DFT results

r2SCAN+D3(BJ) gives Hg substituting for Zn in BaAg2Zn2 [I4/mmm] (1 in 10) a density of states within about 0.4 eV of the Fermi level of 0.465 states/eV per atom.

GGA-PBEsol predicts that the neutral C vacancy (site 3 of 3) in C3Ge3Si5Sn [Pmm2] (48-atom host supercell) has a density of states within about 0.4 eV of the Fermi level of 0.190 states/eV per atom.

r2SCAN+D3(BJ) predicts that Nb substituting for Ti in L12 TiPd3 [Pm-3m] (1 in 8) (remark: doubtful) has a density of states within about 0.4 eV of the Fermi level of 0.948 states/eV per atom.

r2SCAN+SOC predicts that Cu2GeSTe2 [Cm] has a density of states within about 0.4 eV of the Fermi level of 0.276 states/eV per atom.

vdW-DF3-opt1 gives O on the N site in N2SiTi4 [Cmcm] (1-in-12 replacement) a density of states within about 0.4 eV of the Fermi level of 0.532 states/eV per atom.

MS-B86bl predicts that Sn on the Sb site (site 1 of 3) in Ca2Pd3Sb4Ti [C222] (1-in-12 replacement) has a density of states within about 0.4 eV of the Fermi level of 0.394 states/eV per atom, a spin polarisation near the Fermi level of 17.38 % and a largest spin moment on one atom of 0.466 μB.

vdW-DF3-opt2 gives Pb on the Ag site in AgCa2Mg3 [P6_3/mmc] (1-in-6 replacement) a density of states within about 0.4 eV of the Fermi level of 0.610 states/eV per atom.

GGA-PBEsol gives Ni on the Co site in AuCo2Pd9 [P4/mmm] (1-in-8 replacement) a density of states within about 0.4 eV of the Fermi level of 1.315 states/eV per atom, a spin polarisation near the Fermi level of -46.77 %, a net spin moment of the cell of 26.11 μB and a largest spin moment on one atom of 2.133 μB.

HSE06 hybrid DFT predicts that neutral interstitial H in Al2Co2Ti [I4/mmm] (25-atom host supercell) has a density of states within about 0.4 eV of the Fermi level of 0.389 states/eV per atom, a spin polarisation near the Fermi level of -14.28 % and a largest spin moment on one atom of 1.807 μB.

HSE06 hybrid DFT predicts that Y6AuAg5 [P2/m] has a density of states within about 0.4 eV of the Fermi level of 0.538 states/eV per atom.

HSE06 hybrid DFT predicts that neutral interstitial O in platinum dibismuthide (PtBi2) [P-3m1] (27-atom host supercell) has a density of states within about 0.4 eV of the Fermi level of 0.427 states/eV per atom.

r2SCAN meta-GGA gives beta-dichromium nitride [P-31m] a density of states within about 0.4 eV of the Fermi level of 1.028 states/eV per atom.

r2SCAN+rVV10 predicts that Co2FeS4 [I4_1/amd] has a density of states within about 0.4 eV of the Fermi level of 0.721 states/eV per atom.

r2SCAN+SOC gives AlBa2Te4 [P2_1/m] (remark: doubtful) a density of states within about 0.4 eV of the Fermi level of 0.037 states/eV per atom.

optPBE-vdW gives Zr substituting for Ti in TiPd2Zn [I4/mmm] (1 in 8) (remark: doubtful: the average over energy may be far from the value at the Fermi level itself, and can even change the other way) a density of states within about 0.4 eV of the Fermi level of 0.779 states/eV per atom.

optB88-vdW predicts that a neutral Sr vacancy (11-fold site) in Sr6ZnBi2 [P31m] (27-atom cell) (remark: doubtful: the average over energy may be far from the value at the Fermi level itself, and can even change the other way) has a density of states within about 0.4 eV of the Fermi level of 0.489 states/eV per atom.